First-principles data

[GFN1-xTB (tight binding)] orthorhombic SnSi5 (No. 36): lowest zone-center optical phonon frequency (negative if imaginary) = 34.07 cm-1
[DFT-PBEsol] tetragonal MoCSi (No. 107): lowest zone-center optical phonon frequency (negative if imaginary) = 121.8 cm-1
[Stillinger-Weber (force field)] MoW2Se6, sheet: lowest zone-center optical phonon frequency (negative if imaginary) = 139.2 cm-1
[PET-OMAD-S (machine-learned potential)] Cd6Se5Te (R3): lowest zone-center optical phonon frequency (negative if imaginary) = 30.86 cm-1
[PET-OMat-S (machine-learned potential)] trigonal TaMoN2 (No. 164): lowest zone-center optical phonon frequency (negative if imaginary) = 148.2 cm-1
[WC] willemite-II Si3N4, external pressure of 8 GPa: lowest zone-center optical phonon frequency (negative if imaginary) = 267.8 cm-1
[DFT-PBEsol] AlN, uniaxial strain ∥ [0001]: +2.4%, transverse dimensions constant: lowest zone-center optical phonon frequency (negative if imaginary) = 231.2 cm-1, direction-averaged optical dielectric constant = 4.621, directionally averaged long-wavelength refractive index = 2.150, extraordinary minus ordinary refractive index = 0.062; vs experimental value: unstrained AlN (P63mc): electronic permittivity 4.6, refractive index 2.11 (at 1550 nm, 300 K)
[PET-OMat-S (machine-learned potential)] cubic SrF2, -1% isotropic strain within the (110) plane: lowest zone-center optical phonon frequency (negative if imaginary) = 199.4 cm-1
[DFT-PBE] rhombohedral ordered Sc0.5In0.5N (No. 166), +3% isotropic strain within the (11-20) plane: lowest zone-center optical phonon frequency (negative if imaginary) = 88.79 cm-1
[WC] tetragonal RuNiAl2 (No. 123): lowest zone-center optical phonon frequency (negative if imaginary) = 169.5 cm-1
[DFT (LDA)] 1T-TiSe2, +1.6% isotropic strain within the (0001) plane: lowest zone-center optical phonon frequency (negative if imaginary) = 142.4 cm-1
[DFT-PBEsol] tetragonal Y2Sc3N5 (No. 139): lowest zone-center optical phonon frequency (negative if imaginary) = 126.5 cm-1
[PET-OMat-S (machine-learned potential)] trigonal ordered Sn1.5Ge0.5C (No. 156): lowest zone-center optical phonon frequency (negative if imaginary) = 50.74 cm-1
[DFT-PBE] In3GaSe4 (I-42m): lowest zone-center optical phonon frequency (negative if imaginary) = -26.47 cm-1
[PET-MAD-S 1.6+D3(BJ) (machine-learned potential)] trigonal WCrS2Se2 (No. 156), biaxially strained by -3% in the (0001) plane, cell otherwise fixed: lowest zone-center optical phonon frequency (negative if imaginary) = 19.29 cm-1
[optB88-vdW] gray selenium (Se), -1.6% isotropic strain within the (0001) plane: lowest zone-center optical phonon frequency (negative if imaginary) = 119.1 cm-1
[DFT-PBE] ZrTiO4 (P-421m) (remark: doubtful): lowest zone-center optical phonon frequency (negative if imaginary) = -69.03 cm-1
[DFT-PBE] tetragonal ordered Sc0.25Ga0.5Al0.25N (No. 111): lowest zone-center optical phonon frequency (negative if imaginary) = 180.2 cm-1
[SevenNet-l3i5 (machine-learned potential)] Sn4PbGe3 (P3m1): lowest zone-center optical phonon frequency (negative if imaginary) = 22.09 cm-1
[DFT (LDA)] trigonal ordered Hf0.5Zr0.5S2 (No. 164), +1.5% isotropic strain within the (0001) plane: lowest zone-center optical phonon frequency (negative if imaginary) = 30.00 cm-1
[DFT-PBE] trigonal MgSn2SSe2 (No. 164): lowest zone-center optical phonon frequency (negative if imaginary) = 44.19 cm-1
[PET-OMat-S (machine-learned potential)] AgWO3 (Pm-3m): lowest zone-center optical phonon frequency (negative if imaginary) = 76.72 cm-1
[DFT-PBEsol] RuMo2Al (Fm-3m): lowest zone-center optical phonon frequency (negative if imaginary) = -75.67 cm-1
[rigid-ion Morse (force field)] Li2O (Pn-3m): lowest zone-center optical phonon frequency (negative if imaginary) = -61.01 cm-1
[rigid-ion Morse (force field)] rutile-type ZrO2, +3.6% isotropic strain within the (001) plane: lowest zone-center optical phonon frequency (negative if imaginary) = 193.2 cm-1
[PET-OMAD-S (machine-learned potential)] trigonal Ca2NH (No. 164), under +1.5% shear between [11-20] and [1-100]: lowest zone-center optical phonon frequency (negative if imaginary) = 179.0 cm-1
[PBE+D4] trigonal S (No. 152), external pressure of 1.5 GPa: lowest zone-center optical phonon frequency (negative if imaginary) = 166.0 cm-1
[DFT-PBEsol] tetragonal Zr2InN2 (No. 139), external pressure of 2 GPa: lowest zone-center optical phonon frequency (negative if imaginary) = 101.8 cm-1
[SevenNet-0 (machine-learned potential)] tetragonal W8CoCuSi2 (No. 89): lowest zone-center optical phonon frequency (negative if imaginary) = 64.25 cm-1
[DFT-PBEsol] tetragonal Sr2InTaO6 (No. 87), using the Sr2GaTaO6 cell parameters: lowest zone-center optical phonon frequency (negative if imaginary) = -97.99 cm-1, direction-averaged optical dielectric constant = 4.446, directionally averaged long-wavelength refractive index = 2.108, extraordinary minus ordinary refractive index = 0.035
[PET-OMat-S (machine-learned potential)] orthorhombic ordered Sn0.5Si0.5O2 (No. 65): lowest zone-center optical phonon frequency (negative if imaginary) = 113.4 cm-1
[SevenNet-l3i5 (machine-learned potential)] tetragonal PNbS4 (No. 82): lowest zone-center optical phonon frequency (negative if imaginary) = 69.76 cm-1